First-principles data

| Compound | Case | Functional | Remark | ¹¹⁵In quadrupole coupling C_Q (eQV_zz/h) [MHz] |
|---|---|---|---|---|
| a-InGaZnO4 model prepared by cooling at 3 K/ps | In atom (bonded to 5 O at 2.05 to 2.22 Å), melt-quench model no. 5, without defects | LAK on r2SCAN geometries | such values missed their lab check, which had only other elements; a learned potential made the glass | 404 |